Ba5Al6 (P-6m2), Sr_Ba defect (16-fold site), 1 in 15 | HSE06 hybrid DFT | density of states within about 0.4 eV of the Fermi energy 0.563 states/eV per atom